Simulation summary

tetragonal K<sub>2</sub>Ge<sub>2</sub>Cl<sub>3</sub>Br<sub>3</sub> (No. 115)
functional: DFT (PBEsol)
density ρ: 3.190 g/cm3
average nearest-neighbor distance: 2.839 Å
lattice parameter a: 5.291 Å
unit cell dimension c: 10.59 Å
mean distance d<sub>avg</sub> of the 12 nearest atoms from the K site: 3.743 Å

orthorhombic MoIrCoNi (No. 47)
functional: DFT (LDA)
cell volume per atom: 12.1 Å3/atom

tetragonal Li<sub>2</sub>Ag<sub>3</sub> (No. 139)
functional: DFT (PBE)
remark: doubtful: the k-mesh, or the interpolation on it, may be too coarse
D(E) averaged from about 0.2 eV below to about 0.2 eV above E<sub>F</sub>: 0.286 states/eV per atom

rhombohedral Hf<sub>3</sub>Te<sub>4</sub> (No. 166), (0001) in-plane biaxial strain of +1.5%
functional: DFT (r2SCAN)
D(E) averaged from about 0.2 eV below to about 0.2 eV above E<sub>F</sub>: 0.683 states/eV per atom

hexagonal Ir<sub>11</sub>Ni (No. 187), ε_[1-100] = +1.2%, uniaxial
functional: SevenNet-l3i5 (machine-learned potential)
cell volume per atom: 14.4 Å3/atom

hexagonal LiO (No. 194), (0001) in-plane biaxial strain of +0.75%
functional: DFT (PBEsol)
direction-averaged hole mass m<sub>h</sub> (harmonic mean): 2.703 m₀
ΔE vs. the undeformed cell: 0.359 meV atom⁻¹
⟨σ<sub>∥</sub>⟩ (tension positive): 1.700 GPa

orthorhombic CoGeH<sub>3</sub> (No. 63), P = 4 GPa
functional: rVV10
cell volume per atom: 8.7 Å3/atom

Mg3ZnO4 (R-3m), -1.5% biaxial strain in the (10-10) plane
functional: DFT (PBEsol)
ΔE vs. the undeformed cell: 5.272 meV atom⁻¹